Simulation summary

Formula; Symmetry; Functional; Interband part of Im ε(ω) at a photon energy of 3 eV; Interband part of Im ε(ω) at a photon energy of 5 eV
PaAs; Fm-3m; r2SCAN; 23; 7.1
Hf2CuGe2; C2/m; r2SCAN; 16; 11